## lithium niobite (LiNbO₂)
PBEsol results
cell parameter a: 2.891 Å
cell length c: 10.39 Å
theoretical density: 5.821 g/cm3
average distance from each atom to its closest neighbor: 2.110 Å
average distance from Nb to its 6 nearest neighbors: 2.125 Å
lab value: a = 2.906, c = 10.447 Å (hexagonal, X-ray powder diffraction)

## tetragonal As4 In2 Mg1 Sn1 [I4̄2m, #121]
HSE06 results
cell parameter a: 6.101 Å
cell length c: 12.07 Å
theoretical density: 4.971 g/cm3
average distance from each atom to its closest neighbor: 2.625 Å
d_min(Sn–first shell): 2.617 Å
d_max from Sn to its first coordination shell: 2.617 Å

## tetragonal Ca1 Sb1 Sc1 [P4/nmm, #129]
r²SCAN results
cell parameter a: 4.455 Å
cell length c: 8.217 Å
theoretical density: 4.211 g/cm3
average distance from each atom to its closest neighbor: 3.115 Å

## tetragonal Hf3 Si2 [P4/mbm, #127], -1% equibiaxial strain in (110)
r²SCAN results
cell parameter a: 6.988 Å
cell length c: 3.625 Å
theoretical density: 11.10 g/cm3
average distance from each atom to its closest neighbor: 2.609 Å
d_min(Hf–first shell): 2.691 Å
d_max from Hf to its first coordination shell: 2.783 Å
lab value: unstrained Hf3 Si2 (U3Si2 type, P4/mbm): a = 7 Å, density = 10.92 g/cm³

## trigonal La1 Ni2 Sc1 Sn2 [P3̄m1, #164], 3 GPa
r²SCAN results
cell parameter a: 4.409 Å
cell length c: 7.234 Å
theoretical density: 7.345 g/cm3
average distance from each atom to its closest neighbor: 2.729 Å
d_min(La–first shell): 3.293 Å
d_max from La to its first coordination shell: 3.617 Å

## orthorhombic Ag2 In1 [Cmcm, #63]
r²SCAN results
cell parameter a: 8.977 Å
cell length b: 5.207 Å
cell length c: 4.861 Å
theoretical density: 9.663 g/cm3
average distance from each atom to its closest neighbor: 2.938 Å
average distance from In to its 12 nearest neighbors: 3.007 Å

## orthorhombic Co2 Mg6 Ni3 Rh1 [Immm, #71], +1% equibiaxial strain in (001)
r²SCAN results
cell parameter a: 4.307 Å
cell length b: 6.093 Å
cell length c: 12.72 Å
theoretical density: 5.398 g/cm3
average distance from each atom to its closest neighbor: 2.598 Å
d_min(Mg–first shell): 2.587 Å

## orthorhombic Ca1 F1 H3 K2 [Immm, #71], -0.5% equibiaxial strain in (001)
HSE06 results
cell parameter a: 4.385 Å
cell length b: 4.402 Å
cell length c: 14.12 Å
theoretical density: 1.710 g/cm3
average distance from each atom to its closest neighbor: 2.361 Å
d_min(H–first shell): 2.193 Å

## orthorhombic Mo3 Ti1 [Immm, #71]
r²SCAN results
cell parameter a: 3.160 Å
cell length b: 4.424 Å
cell length c: 8.936 Å
theoretical density: 8.925 g/cm3
average distance from each atom to its closest neighbor: 2.695 Å

## monoclinic Ac1 Bi1 Rb2 S4 [P2/m, #10], 6 GPa
r²SCAN results
cell parameter a: 7.200 Å
cell length b: 4.167 Å
cell length c: 7.732 Å
theoretical density: 5.537 g/cm3
average distance from each atom to its closest neighbor: 2.924 Å
d_min(Rb–first shell): 3.150 Å

## CsRbPdH2 [R3m]
HSE06 results
cell parameter a: 5.408 Å
cell length c: 18.66 Å
theoretical density: 3.445 g/cm3
average distance from each atom to its closest neighbor: 2.204 Å

## tetragonal Cl2 Fe2 O1 S2 Sr2 [I4/mmm, #139], -2% uniaxial deformation along [001]
r²SCAN results
cell parameter a: 4.251 Å
cell length c: 19.03 Å
theoretical density: 4.230 g/cm3
average distance from each atom to its closest neighbor: 2.565 Å
d_min(S–first shell): 2.661 Å
d_max from S to its first coordination shell: 2.661 Å